V6CrGe [Pm-3], neutral vanadium-on-Cr antisite, 32-atom cell / DFT (r2SCAN) / density of states N(E) averaged over approximately EF ± 0.4 eV: 0.904 states/eV per atom
NaBa3Ta2O9 [P-3m1] / hybrid DFT (HSE06) / density of states N(E) averaged over approximately EF ± 0.4 eV: 0.503 states/eV per atom
TiPt9Pd2 [P4/mmm], neutral vacant Pd site (Vac_Pd), 24-atom cell / BEEF-vdW / density of states N(E) averaged over approximately EF ± 0.4 eV: 1.057 states/eV per atom
Fe3RuCo2Ni2 [Fmm2] / DFT (PBEsol) / density of states N(E) averaged over approximately EF ± 0.4 eV: 1.265 states/eV per atom / degree of spin polarisation around EF: 6.32 % / maximum spin magnetic moment on a single atom: 2.411 Bohr magnetons / E_mix (ref. Ru2CoNi and Fe2CoNi, both Pmmm): 1.408 meV/atom
TiMo4 [R-3m], Ag-for-Ti substitution (Ag_Ti), 1 in 7 / rMS-RPBEl / density of states N(E) averaged over approximately EF ± 0.4 eV: 0.642 states/eV per atom
TaAl2C2 [P63/mmc] / DFT (r2SCAN) (remark: doubtful: the average over energy may be far from the value at the Fermi level itself, and can even change the other way) / density of states N(E) averaged over approximately EF ± 0.4 eV: 0.215 states/eV per atom
MnAl [Pm-3m], Co substituting for Al, 1 in 16 / r2SCAN+rVV10 / density of states N(E) averaged over approximately EF ± 0.4 eV: 0.508 states/eV per atom / degree of spin polarisation around EF: -34.04 % / total spin moment per cell: 54.57 Bohr magnetons / maximum spin magnetic moment on a single atom: 3.473 Bohr magnetons
Ni6InSn [P4/mmm], Fe-for-Ni substitution (Fe_Ni) (next to 2 In, 8 Ni and 2 Sn), 1 in 24 / DFT (r2SCAN) / density of states N(E) averaged over approximately EF ± 0.4 eV: 0.672 states/eV per atom / degree of spin polarisation around EF: -38.24 % / total spin moment per cell: 7.049 Bohr magnetons / maximum spin magnetic moment on a single atom: 3.076 Bohr magnetons